r2SCAN shifted to the HSE06 gap run on LuScN2 (space group R-3m) finished: n(E ⊥ c) at 589 nm = 3.48, index of refraction along c at a wavelength of 589 nm = 3.46